First-principles data

| crystal | system | method | remark | valence band maximum below the vacuum level [eV] |
|---|---|---|---|---|
| Sb2SeTe2 | sheet, two layers, parallel, Se over Sb | PBE+D3 | doubtful | 4.22 |
| zirconium nitride bromide | sheet, 2L, θ = 180°, Br atop N | PBE+D3(BJ) | - | 6.17 |
| indium monosulfide | sheet, double layer, 180° relative rotation, S facing a hollow of the other layer | LDA | - | 6.27 |
| GeBrI | sheet, 2L, θ = 180°, I atop Br | HSE06 | doubtful | 6.89 |
| hafnium disulfide | sheet, bilayer, 180° twist, S on top of S | HSE06@PBE | - | 6.87 |
| cadmium chloride | sheet, 2L, parallel, top-layer Cl over bottom-layer Cd | r2SCAN+rVV10 | - | 8.37 |
| SnBiSbTe$_4$ | sheet, bilayer, 180° twist, Te on top of Te | optB88-vdW | doubtful | 5.29 |
| GeSe | sheet, two layers, turned 180°, Ge over Ge | rev-vdW-DF2 | doubtful | 5.81 |
| tungsten diselenide | sheet, bilayer, parallel stacking, Se over Se | PBE | - | 4.98 |
| SnSb$_2$Te$_4$ | sheet, 2L, θ = 180°, Te atop Sb | rev-vdW-DF2 | doubtful | 4.90 |
| molybdenum diselenide | sheet, bilayer, parallel stacking, Se over Se | HSE06@PBE | - | 5.42 |
| indium monoselenide | sheet, 2L, θ = 180°, Se atop In | r²SCAN | - | 5.94 |
| BiSbSe$_2$Te | sheet, bilayer, 180° twist, Se on top of Se | r2SCAN+D3(BJ) | - | 5.70 |
| bismuth(III) sulfide | sheet, bilayer, 0° twist, S over deeper-lying S | PBE+D3(BJ) | - | 6.06 |
| SnS2 | sheet | HSEsol | - | 7.38 |
| gallium telluride | sheet | PBE+D3(BJ) | - | 5.32 |